tetragonal InHCl (space group I4/mmm, No. 139), at 6 GPa by hybrid DFT (HSE06) → cell parameter a 3.908 angstrom, density ρ 4.393 g/cm^3, longest Cl bond length in the first coordination shell 2.950 angstrom
tetragonal Cs2ZnGeTe4 (space group I-42m, No. 121), on the lattice of Cs2ZnSnTe4 by DFT (r2SCAN) → calculated direct gap Eg,dir 1.404 eV